Calculated properties

| crystal | system | functional | remark | result |
|---|---|---|---|---|
| a-InGaZnO$_4$ at a low density of 5.24 g/cm³ | O atom (bonded to 1 In, 1 Ga and 1 Zn; 2.33 Å from the defect) at interstitial H (charge -1; as a hydroxyl; nearest metals Zn at 2.4 Å, Zn at 2.4 Å, Ga at 2.7 Å, In at 3.0 Å and Zn at 3.4 Å) | LAK on r2SCAN geometries | such values missed their lab check; a learned potential made the glass; metals trap two of the electrons, and in HSE06 such forms are almost never as stable as charge +1; includes a lasting rearrangement of the glass | NQCC C_Q for ¹⁷O -3.98 MHz |
| indium gallium oxide (amorphous, 1 In per 5 Ga) | O atom (bonded to 1 In and 2 Ga; 3.26 Å from the defect) at an O vacancy (charge 0; the missing O was bonded to 1 In and 2 Ga; nearest metals In at 1.5 Å, Ga at 1.8 Å, Ga at 2.5 Å, Ga at 3.4 Å and Ga at 3.7 Å) | DFT-r2SCAN | such values missed their lab check; a learned potential made the glass | NQCC C_Q for ¹⁷O 5.28 MHz; quadrupole asymmetry parameter η 0.28 |
| amorphous phase of In-Ga-Zn-O with 2:1:1 cation stoichiometry | O atom (bonded to 2 In and 1 Ga at 1.87 to 2.25 Å), pristine structure from quench run 4 | HSE06 on r2SCAN geometries | such values missed their lab check; a learned potential made the glass | NQCC C_Q for ¹⁷O 4.78 MHz |